First-principles data

compound; case; theory; remark; result
Ba + Ir system (two neutral atoms in free space); lowest electronic state found, relative to the separated-atom limit; scalar-relativistic LDA; not checked against measurements; "interaction energy (0.9 Å apart) 523.6 eV; interaction energy (1 Å apart) 323.7 eV; interaction energy (1.1 Å apart) 200.0 eV"
Cu(111) (clean surface); "reaction PhSH → SPh* + H* (by S-H scission; PhSH = benzenethiol), surface cell area 0.88 nm²"; rev-vdW-DF2//r2SCAN+rVV10; not checked against measurements; reaction energy (from the separated reactants to the adsorbed products) -1.50 eV
the reaction AlH2(acac)* → AlH(acac)* + H* on Al/Rh-terminated RhAl(110); acac: acetylacetonate; optB88-vdW//rev-vdW-DF2; the same calculation in rev-vdW-DF2 missed its lab check; "activation barrier from the adsorbed reactant 0.05 eV; energy of the transition state relative to the gas-phase reactant -3.02 eV"
aqueous-phase hydrolysis of the Si-O linkage by H3O⁺ in the SiF3-OSi(OSiH3)3 cluster representing SiO2; 3 additional explicit water molecules, 1 M etchant, associative mechanism; r2SCAN-D4/SMD//B3LYP-D4; "this method missed its lab check; in ωB97M-V/SMD it lies below a neighboring minimum, so is no barrier from that side; probably too high, as the hydronium must stay beside the bond"; Gibbs energy of the second transition state relative to the separated reactants (H transfer, 25 °C) 46.7 kJ/mol